[HSE06 ΔSCF on r2SCAN+rVV10 geometries] clean (-111) face of HfO2 in the monoclinic phase, surface Hf atom (bonded to 5 O, and to Cl of the adsorbate; 0.8 Å below the adsorbate-free surface's top heavy atom) beside the adsorbed product of the step TiCl3* → TiCl2* + Cl* (earlier: TiCl4 dissociates at its bond to Cl), coverage 0.76 per nm² (remark: its lab check passed, but had no case like this; its calibration, in a metal, may not carry over; the product may have lower forms; less sure for a transition metal in a compound): core-level Hf 4f7/2 binding energy (from the vacuum level of the adsorbate-free surface, calibrated to one measured line) = 21.60 eV